DFT results

Task: estimate the MACE-MPA-0 (machine-learned potential) result for substitutional Ge on the Ga site (Ge_Ga) (site 2 of 2) in ordered In0.6Ga0.4As0.2Sb0.8 (space group C2) (1 in every 6 substituted).
Answer: substitutional energy 0.85 eV